Calculated properties

orthorhombic AgMnTaS4 (space group No. 74) was studied in r²SCAN (remark: metallic, and in good metals electrons carry most of the heat), where its bulk over shear modulus equals 3.53, its longitudinal sound speed equals 4.17 km/s, its transverse sound speed equals 1.89 km/s, its mean sound speed equals 2.13 km/s, its Debye temperature equals 232 K and its minimum lattice thermal conductivity equals 0.59 W/(m K).
tetragonal HfPdAu (space group No. 129) was studied in r²SCAN (remark: metallic, and in good metals electrons carry most of the heat), where its bulk over shear modulus equals 2.67, its longitudinal sound speed equals 4.16 km/s, its transverse sound speed equals 2.08 km/s, its mean sound speed equals 2.34 km/s, its Debye temperature equals 268 K and its minimum lattice thermal conductivity equals 0.69 W/(m K).
YMgPtZn (space group F-43m) was studied in r²SCAN (remark: metallic, and in good metals electrons carry most of the heat), where its bulk over shear modulus equals 3.24, its longitudinal sound speed equals 3.99 km/s, its transverse sound speed equals 1.87 km/s, its mean sound speed equals 2.10 km/s, its Debye temperature equals 234 K and its minimum lattice thermal conductivity equals 0.60 W/(m K).
Within r²SCAN, tetragonal Ba2Zn3Sn4Ge (space group No. 115) (remark: metallic, and in good metals electrons carry most of the heat) is found to have a bulk over shear modulus of 2.10, a longitudinal sound speed of 3.55 km/s, a transverse sound speed of 1.92 km/s, a mean sound speed of 2.14 km/s, a Debye temperature of 214 K and a minimum lattice thermal conductivity of 0.47 W/(m K).
Within r²SCAN, Ba2ErCu3O6 (space group P4/mmm) is found to have a bulk over shear modulus of 2.21, a longitudinal sound speed of 4.97 km/s, a transverse sound speed of 2.64 km/s, a mean sound speed of 2.95 km/s, a Debye temperature of 360 K and a minimum lattice thermal conductivity of 0.96 W/(m K).
FeSb3(PO4)6 (space group R3) was studied in r2SCAN+U, where its bulk over shear modulus equals 1.45, its longitudinal sound speed equals 6.05 km/s, its transverse sound speed equals 3.63 km/s, its mean sound speed equals 4.01 km/s, its Debye temperature equals 507 K and its minimum lattice thermal conductivity equals 1.3 W/(m K).
Within r²SCAN, argyrodite Cu8SiS6 is found to have a bulk over shear modulus of 2.79, a longitudinal sound speed of 4.75 km/s, a transverse sound speed of 2.34 km/s, a mean sound speed of 2.63 km/s, a Debye temperature of 314 K and a minimum lattice thermal conductivity of 0.85 W/(m K).
tetragonal Sc2RhIn (space group No. 123) was studied in r²SCAN (remark: metallic, and in good metals electrons carry most of the heat), where its bulk over shear modulus equals 2.52, its longitudinal sound speed equals 4.69 km/s, its transverse sound speed equals 2.39 km/s, its mean sound speed equals 2.68 km/s, its Debye temperature equals 296 K and its minimum lattice thermal conductivity equals 0.73 W/(m K).
Within r²SCAN, ZnBeSe2 (space group R3m) is found to have a bulk over shear modulus of 1.81, a longitudinal sound speed of 5.05 km/s, a transverse sound speed of 2.85 km/s, a mean sound speed of 3.17 km/s, a Debye temperature of 347 K and a minimum lattice thermal conductivity of 0.81 W/(m K).
tetragonal La4ZnSe3 (space group No. 139) was studied in r2SCAN+rVV10 (remark: metallic, and in good metals electrons carry most of the heat), where its bulk over shear modulus equals 1.90, its longitudinal sound speed equals 4.28 km/s, its transverse sound speed equals 2.38 km/s, its mean sound speed equals 2.65 km/s, its Debye temperature equals 258 K and its minimum lattice thermal conductivity equals 0.54 W/(m K).
Ba2Pd3In (space group R-3m) was studied in r²SCAN (remark: metallic, and in good metals electrons carry most of the heat), where its bulk over shear modulus equals 3.78, its longitudinal sound speed equals 3.22 km/s, its transverse sound speed equals 1.42 km/s, its mean sound speed equals 1.61 km/s, its Debye temperature equals 166 K and its minimum lattice thermal conductivity equals 0.41 W/(m K).
Within r²SCAN, monoclinic La2P3N7 (space group No. 15) is found to have a bulk over shear modulus of 1.81, a longitudinal sound speed of 7.47 km/s, a transverse sound speed of 4.21 km/s, a mean sound speed of 4.69 km/s, a Debye temperature of 603 K and a minimum lattice thermal conductivity of 1.7 W/(m K).
Within r²SCAN, hexagonal LaPt6B2 (space group No. 191) (remark: metallic, and in good metals electrons carry most of the heat) is found to have a bulk over shear modulus of 3.72, a longitudinal sound speed of 4.14 km/s, a transverse sound speed of 1.84 km/s, a mean sound speed of 2.08 km/s, a Debye temperature of 241 K and a minimum lattice thermal conductivity of 0.66 W/(m K).
Within r²SCAN, edgarbaileyite (Hg6Si2O7) is found to have a bulk over shear modulus of 2.84, a longitudinal sound speed of 3.36 km/s, a transverse sound speed of 1.65 km/s, a mean sound speed of 1.85 km/s, a Debye temperature of 214 K and a minimum lattice thermal conductivity of 0.56 W/(m K).
Within r²SCAN, orthorhombic Rb3AsO4 (space group No. 62) is found to have a bulk over shear modulus of 2.19, a longitudinal sound speed of 3.75 km/s, a transverse sound speed of 2.00 km/s, a mean sound speed of 2.23 km/s, a Debye temperature of 243 K and a minimum lattice thermal conductivity of 0.58 W/(m K).
monoclinic NaZr2TiF11 (space group No. 12) was studied in r2SCAN+U, where its bulk over shear modulus equals 2.61, its longitudinal sound speed equals 5.44 km/s, its transverse sound speed equals 2.74 km/s, its mean sound speed equals 3.07 km/s, its Debye temperature equals 373 K and its minimum lattice thermal conductivity equals 1.0 W/(m K).